First-principles data

1. NiCoScGe2 (space group I-4m2): DFT-PBEsol density of electronic states g(E) within roughly 0.2 eV on either side of the Fermi level 0.701 states/eV per atom, spin polarization ratio near the Fermi energy 17.82 %, arithmetic mean of the Voigt and Reuss shear moduli 55.76 GPa, Young's modulus E in the Hill approximation 147.5 GPa, elastic constant C11 185.9 GPa, elastic constant C12 89.40 GPa
2. AlSiP3 (space group Pnma), (100) face, 11.7 Å thick: DFT-r2SCAN (remark: doubtful: the cells may differ in a second way, such as a distortion that only some of them made, so their differences needn't come from the stated change) E_vac − E_VBM 5.3 eV
3. CrLiSe2, (11-20) surface slab, parent-cubic {110} orientation, thickness of about 7 Å, with replacement of the outermost lithium by potassium: DFT-PBEsol nearest-neighbor distance averaged over all atoms 2.508 Å, thickness between the outermost atoms 7.030 Å, first-neighbor distance from a substitutional site to the film's host atoms 3.163 Å
4. Ba3SrO8 (space group Immm): DFT-r2SCAN (remark: doubtful: the cell and its end members may not have kept one structure) mixing energy relative to BaO2 and SrO2 in the I4/mmm structure 14.16 meV/atom
5. CsNaHgF6 (space group P312), (11-20) surface, 8.9 Å film: DFT-r2SCAN (remark: doubtful: it includes the strain energy of another functional's geometry) surface energy 0.3 J m⁻²
6. Ir3Mo (space group P63/mmc): HISS density of electronic states g(E) within roughly 0.4 eV on either side of the Fermi level 0.440 states/eV per atom
7. Co5Fe2Si (space group Pbam): DFT-HSE06 theoretical Eg 0.0 eV
8. In5Cl3I2 (space group C2/m), (100) surface, 19.0 Å film: WC CBM depth below vacuum 3.3 eV